Computed values

Formula, Case, Theory, Remark, C_Q (e²qQ/h) of ¹⁷O [MHz], Asymmetry parameter of the nuclear quadrupole interaction
a-InGaZnO4 cooled at a rate of 270 × 10¹² K/s, "O atom (neighbours Zn at 2.00 Å (which has 4 O), Zn at 2.00 Å (4 O), In at 2.11 Å (4 O), In at 2.16 Å (5 O); 2.52 Å from the defect) at an O vacancy holding one H (charge +1; as H on metal; the missing O was bonded to 1 In, 1 Ga and 1 Zn; nearest metals Ga at 2.0 Å, In at 2.1 Å, Zn at 2.7 Å, In at 3.1 Å and Ga at 3.4 Å)", r2SCAN, "such values missed their lab check; a learned potential made the glass; the sign means little, as η is near 1", 1.35, 0.90